DFT results

r2SCAN meta-GGA run on Al1 Ba4 La4 N3 O21 Ti7(102) slab in P1, No. 1 (remark: may be polar) finished: surface energy γ = 1.2 J/m2
r2SCAN meta-GGA run on lithium nickel palladium silicide Li8NiPd3Si4 in P-43m, No. 215, (110) facet, nonmagnetic calculation finished: surface energy γ = 1.0 J/m2
r²SCAN+rVV10 run on barium gold phosphide Ba2AuP in I4_1/amd, No. 141, (101) facet finished: surface energy γ = 0.5 J/m2
r2SCAN meta-GGA run on tantalum manganese boride Ta2MnB2 in P4/mbm, No. 127, (221) facet finished: surface energy γ = 3.4 J/m2
r²SCAN+rVV10 run on CsBe2SbF8 in P-3, (01-12) surface finished: surface energy γ = 0.2 J/m2
r2SCAN meta-GGA run on SrCaMn2Bi2H2 in P4mm, (103) surface (remark: may be polar) finished: surface energy γ = 0.7 J/m2
r²SCAN+rVV10 run on CdIn in P4/nmm, (101) surface (remark: perhaps lowered by a distortion) finished: surface energy γ = 0.6 J/m2
r²SCAN+rVV10 run on Bi2 Si1 Te4(0001) slab in R-3m, No. 166 finished: surface energy γ = 0.2 J/m2
r2SCAN meta-GGA run on Be1 P2 Si1(211) slab in P-4m2, No. 115 finished: surface energy γ = 1.4 J/m2
r2SCAN meta-GGA run on intermetallic RuBe3(210) slab in Pnma, No. 62 finished: surface energy γ = 2.6 J/m2
r2SCAN meta-GGA run on intermetallic La2YMg2(10-11) slab in R-3m, No. 166 finished: surface energy γ = 0.9 J/m2
r2SCAN meta-GGA run on intermetallic TiRe2Al(111) slab in Fm-3m, No. 225 finished: surface energy γ = 2.2 J/m2
r2SCAN meta-GGA run on cesium rubidium titanium oxide Cs4Rb2Ti2O7 in P2_1/c, No. 14, (10-1) facet finished: surface energy γ = 0.3 J/m2
r2SCAN meta-GGA run on hafnium aluminum silicide Hf3Al7Si2 in I-4m2, No. 119, (118) facet finished: surface energy γ = 1.6 J/m2
r2SCAN meta-GGA run on intermetallic ErScZr2Ru4(312) slab in P4/mmm, No. 123 finished: surface energy γ = 2.3 J/m2
r²SCAN+rVV10 run on B4 F4 H16 P4(100) slab in Cm, No. 8 finished: surface energy γ = 0.1 J/m2